Simulation summary

PmSrKBr6 in P-31c
functional: DFT-HSE06
remark: 4f levels left out
theoretical smallest valence-to-conduction band separation at the same k-point: 5.55 eV

TlAg2CrF8 in P2/m
functional: r2SCAN+U
magnitude of the Cr spin magnetic moment with spin-orbit coupling: 2.38 Bohr magnetons